Simulation summary

[PBE] TaWN (No. 156): theoretical band gap = 0.00 eV